DFT results

At the DFT (r2SCAN) level, the (100) orthorhombic Ca2 Pd2 Si1 surface (space group Fdd2, No. 43) (terminated by Si over Ca) shows a WF of 3.59 eV. At the DFT (r2SCAN) level, the (10-11) C14 NbMn2 surface (terminated by Nb over NbMn) shows a WF of 4.08 eV. At the DFT (r2SCAN) level, the (001) orthorhombic Cu1 Ga2 Rh1 surface (space group Cmme, No. 67) (terminated by Ga over Rh) shows a WF of 4.95 eV. According to DFT (r2SCAN), the (001) monoclinic Ag2 Ba5 surface (space group C2/c, No. 15) (terminated by BaAg over Ba) has a WF of 2.44 eV. According to DFT (r2SCAN), the (100) monoclinic Ca3 Cu1 Sr1 surface (space group P21/m, No. 11) (terminated by Sr over Ca) has a WF of 2.78 eV. At the DFT (r2SCAN) level, the (0001) surface of La5NiPb3 (space group P63/mcm) (ending in La3Pb3 over La2Ni) shows a WF of 3.33 eV. According to DFT (r2SCAN), the (001) monoclinic C2 N3 Sc8 surface (space group C2/m, No. 12) (terminated by N over 3 Sc) has a WF of 4.28 eV. At the DFT (r2SCAN) level, the (10-11) surface of AlB2-type MgB2 (space group P6/mmm) (ending in B over Mg) shows a WF of 3.56 eV. At the DFT (r2SCAN) level, the (001) D023 HfAl3 surface (terminated by 2 Al over Al) shows a WF of 4.22 eV. At the DFT (r2SCAN) level, the (001) surface of Pd2As (space group Cmc21) (ending in Pd over Pd and Pd) shows a WF of 4.50 eV. At the DFT (r2SCAN) level, the (100) tetragonal In1 Pd2 Sc2 surface (space group P4/mbm, No. 127) (terminated by In over Pd) shows a WF of 4.27 eV. At the DFT (r2SCAN) level, the (100) orthorhombic Al2 Gd1 Ni1 surface (space group Cmcm, No. 63) (terminated by Al2 Gd1 Ni1 over Al2 Gd1 Ni1) shows a WF of 4.12 eV. At the DFT (r2SCAN) level, the (331) cubic H1 Pd1 surface (space group Fm-3m, No. 225) (terminated by H over Pd) shows a WF of 4.83 eV. According to DFT (r2SCAN), the (11-21) hexagonal As2 Ge1 Rh3 Sc3 surface (space group P-62m, No. 189) (terminated by 2 As over 2 Sc) has a WF of 4.05 eV. According to DFT (r2SCAN), the (110) orthorhombic Co1 Fe5 surface (space group Cmmm, No. 65) (terminated by Fe over Fe and Co) has a WF of 4.14 eV. According to r²SCAN+rVV10, the (10-11) rhombohedral Ir1 La8 S3 Se4 surface (space group R-3m, No. 166) (terminated by 2 S (out of Se2S2) over 4 La) has a WF of 3.89 eV. At the DFT (r2SCAN) level, the (110) orthorhombic Fe3 Mn5 surface (space group Cmmm, No. 65) (terminated by 2 Mn over Mn) shows a WF of 3.90 eV. According to DFT (r2SCAN), the (10-11) hexagonal Al5 Ir2 surface (space group P63/mmc, No. 194) (terminated by half a layer of Al over Al and 2 Ir) has a WF of 4.41 eV. At the DFT (r2SCAN) level, the (011) orthorhombic Ba1 Pd1 Si2 surface (space group Pmmn, No. 59) (terminated by Ba over Si) shows a WF of 2.78 eV. At the DFT (r2SCAN) level, the (001) orthorhombic Ni4 Sb1 Sn3 surface (space group Pmm2, No. 25) (terminated by Sn over 2 Ni) shows a WF of 4.37 eV. According to DFT (r2SCAN), the (11-20) hexagonal Mg1 Pd1 Sm1 surface (space group P-62m, No. 189) (terminated by Mg over 2 Sm) has a WF of 3.01 eV. According to DFT (r2SCAN), the (101) tetragonal La1 Ru2 Si2 surface (space group I4/mmm, No. 139) (terminated by half a layer of La over Ru) has a WF of 3.04 eV. According to DFT (r2SCAN), the (110) tetragonal Al8 Mn4 Y1 surface (space group I4/mmm, No. 139) (terminated by 2 Al over 2 Al and 2 Mn) has a WF of 4.02 eV. According to DFT (r2SCAN), the (100) cubic Be5 Pd1 surface (space group F-43m, No. 216) (terminated by 2 Be over Pd) has a WF of 4.79 eV.